* MoNi3(001) (Pmmn), 13.2-Å-thick slab: PET-OMat-S (machine-learned potential) γ_surf 2.75 J/m2
* Ca3Au8Si3 (P-1), Pd substituting for Au (site 4 of 4), 1 in 16: HSE06 density of states within about 0.4 eV of the Fermi energy 0.306 states/eV per atom